GAM gives Ga4SiGeO2 (C2) (remark: doubtful: it includes the strain energy of another functional's geometry) an energy of mixing from Ga2SiO and Ga2GeO in the I-42d structure of 2.459 meV/atom.